First-principles data

Pt4B in R3c
functional: r2SCAN meta-GGA
D_calc: 18.59 g/cm3
E_hull (compound itself excluded from the hull): 66 meV per atom
E_coh per atom: 5.91 eV atom⁻¹
electronic density of states at the Fermi level N(E_F): 0.64 per eV per atom

Ba2SrHg2 in P4/mbm
functional: r2SCAN+rVV10
D_calc: 6.44 g/cm3
E_hull (compound itself excluded from the hull): 38 meV per atom
E_coh per atom: 2.04 eV atom⁻¹
electronic density of states at the Fermi level N(E_F): 0.92 per eV per atom

triclinic Li3Ge2Cl7 in P1
functional: DFT (PBEsol)
D_calc: 2.81 g/cm3

tetragonal Pb4SnSe5 in I4/m
functional: r2SCAN+rVV10
D_calc: 7.81 g/cm3
E_hull (compound itself excluded from the hull): 12 meV per atom
E_coh per atom: 3.56 eV atom⁻¹

trigonal CsLa2Te3 in P-3m1
functional: BEEF-vdW
D_calc: 5.33 g/cm3
electronic density of states at the Fermi level N(E_F): 0.48 per eV per atom

tetragonal Na5LuMo4O16 in I41/a
functional: r2SCAN meta-GGA
D_calc: 4.27 g/cm3
E_hull (compound itself excluded from the hull): -5 meV per atom
E_coh per atom: 5.40 eV atom⁻¹

monoclinic antimony oxybromide in C2/m
functional: r2SCAN+D4
D_calc: 5.00 g/cm3
E_hull (compound itself excluded from the hull): 8 meV per atom

tetragonal Pd4AuTl3Se2 in I4/mmm
functional: r2SCAN+rVV10
D_calc: 11.26 g/cm3
E_coh per atom: 3.70 eV atom⁻¹
electronic density of states at the Fermi level N(E_F): 0.334 per eV per atom

TiN in P63/mmc
functional: r2SCAN meta-GGA
D_calc: 5.42 g/cm3
E_coh per atom: 6.64 eV atom⁻¹
electronic density of states at the Fermi level N(E_F): 0.46 per eV per atom
observed: TiN (face-centred cubic, Fm-3m): density = 5.4 g/cm³ (298 K); TiN (rock-salt, Fm-3m): cohesive energy = 6.7 eV per atom

Ba2ScPaO6 in R-3
functional: r2SCAN+rVV10
D_calc: 6.95 g/cm3
E_hull (compound itself excluded from the hull): -80 meV per atom
E_coh per atom: 6.97 eV atom⁻¹

rhombohedral Pt3PbBi2 in R-3m
functional: r2SCAN+rVV10
D_calc: 13.18 g/cm3
E_coh per atom: 4.39 eV atom⁻¹
electronic density of states at the Fermi level N(E_F): 0.523 per eV per atom

tetragonal BaNiBeP2 in I-4m2
functional: DFT (PBEsol)
D_calc: 5.13 g/cm3
electronic density of states at the Fermi level N(E_F): 0.55 per eV per atom